Simulation summary

* TiCuGeSi (P4/nmm), neutral Si-on-Cu antisite, 32-atom cell: r2SCAN mean outward shift of the defect site's first shell of neighbours 0.021 Å, largest shift of a host atom 0.131 Å
* Pt5AlSi (P4/mmm, #123), Zn at the Al position (ZnAl), 1 in every 4 substituted: PBEsol density of states within about 0.4 eV of the Fermi level 0.509 states/eV per atom
* NbMo3Se8 (P-6m2, #187), neutral Se-site vacancy (VSe) (site 4 of 4), 36 atoms per supercell: rev-vdW-DF2 density of states within about 0.4 eV of the Fermi level 0.302 states/eV per atom
* SnPb3Se2Te2 (Imm2): PBEsol (remark: doubtful: the cell and its end members may not have kept one structure) energy of mixing from Pb2SeTe and Sn2SeTe in the I41/amd structure 3.440 meV/atom